Computed values

Formula, Symmetry, Method, Remark, Result
PbHgSe2, P3m1, optB88-vdW, -, directionally averaged hole effective mass (harmonic mean) 0.702 mₑ
Mg3Zn3SSe2Te3, Pm, r²SCAN+D4, doubtful, directionally averaged hole effective mass (harmonic mean) 0.429 mₑ
BaNa2SnS2Se2, C2, PBEsol, -, directionally averaged hole effective mass (harmonic mean) 1.083 mₑ
Sr2Ge4Te5S, C2/m, r2SCAN, -, directionally averaged hole effective mass (harmonic mean) 0.152 mₑ
Bi2InTe4Cl, C2/m, MS-PBEl, doubtful, directionally averaged hole effective mass (harmonic mean) 0.270 mₑ
HfV2WO10, P4, r²SCAN+rVV10, doubtful, directionally averaged hole effective mass (harmonic mean) 0.583 mₑ
Sc2AlN3, C2/m, PBEsol, doubtful: the gap is so narrow that the bands may be inverted, directionally averaged hole effective mass (harmonic mean) 0.409 mₑ
Ca4Sn2SeO7, Pm, HSE06, doubtful, directionally averaged hole effective mass (harmonic mean) 0.451 mₑ
RbAgTe, P-6m2, r2SCAN, -, directionally averaged hole effective mass (harmonic mean) 0.261 mₑ
BeZn2SSe2, Imm2, r2SCAN, -, directionally averaged hole effective mass (harmonic mean) 0.375 mₑ
SrMg4O5, C2/m, r2SCAN, -, directionally averaged hole effective mass (harmonic mean) 1.000 mₑ; ω_max(Γ) of the simulation cell 622.0 cm^-1
BaLi2Te2, I4/mmm, r2SCAN, -, directionally averaged hole effective mass (harmonic mean) 0.539 mₑ
CsHSe, Pm, LDA, doubtful, directionally averaged hole effective mass (harmonic mean) 0.808 mₑ
Ca3Ta2O8, R-3m, EV93, doubtful, directionally averaged hole effective mass (harmonic mean) 2.057 mₑ
SrSnSe2, R-3m, LDA, -, directionally averaged hole effective mass (harmonic mean) 0.321 mₑ
CsRbTe, F-43m, WC, doubtful, directionally averaged hole effective mass (harmonic mean) 1.918 mₑ